First-principles data

## O(ads) on Mo(321) predosed with O to 7.8 atoms per nm², 1.67 nm² cell
r2SCAN+rVV10//rev-vdW-DF2 results
remark: the same calculation in rev-vdW-DF2 missed its lab check on clean surfaces; the layer rearranges into a higher form than its reference, and a lower one may exist; the clean surface's cell may differ in width
weakening of adsorption relative to the clean surface (positive if weaker): 0.41 eV

## Ir(CH2CHCH2)(CO)3 on O-precovered Ir(111) (7.4 O/nm²), 1.61 nm² cell
r2SCAN+rVV10//rev-vdW-DF2 results
remark: the same calculation in rev-vdW-DF2 missed its lab check on clean surfaces; a ligand is bound by another atom than usual; an adsorbed state may be short-lived; a bond is so stretched that an adsorbate may be little more than its pieces; it may split as it lands
weakening of adsorption relative to the clean surface (positive if weaker): 1.34 eV

## CH2CH2OH on Rh(111) in the presence of preadsorbed EtCp (1.9 ligands/nm²), 1.57 nm² cell
r2SCAN+rVV10//rev-vdW-DF2 results
remark: the same calculation in rev-vdW-DF2 missed its lab check on clean surfaces; the slab's lower magnetic state isn't used; the clean surface's cell may differ in width
weakening of adsorption relative to the clean surface (positive if weaker): 0.27 eV

## SiH3N(CH3)2 adsorbed on Ni/Si-terminated NiSi(111) precovered with 1.9 (EtCp) per nm², 1.54 nm² cell
rev-vdW-DF2 results
remark: this method missed its lab check on clean surfaces; an adsorbed state may be short-lived; it may split as it lands; the clean surface's cell may differ in width
weakening of adsorption relative to the clean surface (positive if weaker): 0.47 eV

## SiCl4 on CoSi(100), Co/Si-terminated, precovered with EtCp at 1.9 nm⁻², 1.56 nm² cell
r2SCAN+rVV10//rev-vdW-DF2 results
remark: the same calculation in rev-vdW-DF2 missed its lab check on clean surfaces; the slab's lower magnetic state isn't used; the clean surface's cell may differ in width
weakening of adsorption relative to the clean surface (positive if weaker): 0.14 eV

## AlCl3 adsorbed on Al/Sc-terminated Al3Sc(111) precovered with 3.0 (Cp) per nm², 2.03 nm² cell
rev-vdW-DF2 results
remark: this method missed its lab check on clean surfaces; the surface itself rearranges; may include a further rebuilding of the surface; the clean surface's cell may differ in width
weakening of adsorption relative to the clean surface (positive if weaker): 0.37 eV

## CH3O* on hfac-precovered Ru(0001) (1.3 hfac/nm²), 1.59 nm² cell, hfac: hexafluoroacetylacetonate
rev-vdW-DF2 results
remark: this method missed its lab check on clean surfaces; the clean surface's cell may differ in width
weakening of adsorption relative to the clean surface (positive if weaker): -0.20 eV

## SiH4/acac-covered CoSi2(111) (Si-terminated, 3.4 acac/nm²), 1.49 nm² cell, acac: acetylacetonate
r2SCAN+rVV10//rev-vdW-DF2 results
remark: the same calculation in rev-vdW-DF2 missed its lab check on clean surfaces; the surface itself rearranges; the layer rearranges into a lower form than its reference; the layer has a lower arrangement that the search missed; the clean surface's cell may differ in width
weakening of adsorption relative to the clean surface (positive if weaker): 0.02 eV

## SiH3N(CH3)2 adsorbed on silicon-terminated TaSi2(10-12) after deposition of 11.8 at./nm² of silicon, 1.53 nm² cell
RPBE//rev-vdW-DF2 results
remark: the same calculation in rev-vdW-DF2 missed its lab check on clean surfaces; an adsorbed state may be short-lived; it binds differently on the clean surface
weakening of adsorption relative to the clean surface (positive if weaker): 0.41 eV

## Al(CH3)3 adsorbed on Al-terminated RuAl(100) precovered with 1.9 dmbd per nm², 1.61 nm² cell, dmbd: 2,3-dimethylbutadiene
optB88-vdW//rev-vdW-DF2 results
remark: the same calculation in rev-vdW-DF2 missed its lab check on clean surfaces; the clean surface's cell may differ in width
weakening of adsorption relative to the clean surface (positive if weaker): 0.28 eV

## atomic H adsorbed on Al/Ni-terminated NiAl(110) precovered with 3.0 (EtCp) per nm², 1.64 nm² cell
optB88-vdW//rev-vdW-DF2 results
remark: the same calculation in rev-vdW-DF2 missed its lab check on clean surfaces; the clean surface's cell may differ in width
weakening of adsorption relative to the clean surface (positive if weaker): -0.04 eV

## adsorbed MoBr4 on Si-terminated Mo3Si(110) carrying 14.8 pre-adsorbed H per nm², 1.35 nm² cell
RPBE//rev-vdW-DF2 results
remark: the same calculation in rev-vdW-DF2 missed its lab check on clean surfaces; the layer rearranges into a higher form than its reference, and a lower one may exist; an adsorbed state may be short-lived; it may split as it lands
weakening of adsorption relative to the clean surface (positive if weaker): 0.67 eV

## SiH4(ads) on NbSi2(10-12) (Si-term., 7.8 CH3/nm² preadsorbed), 1.53 nm² cell
rev-vdW-DF2 results
remark: this method missed its lab check on clean surfaces; the surface itself rearranges; the layer rearranges into a higher form than its reference, and a lower one may exist; an adsorbed state may be short-lived; may include a further rebuilding of the surface
weakening of adsorption relative to the clean surface (positive if weaker): 0.58 eV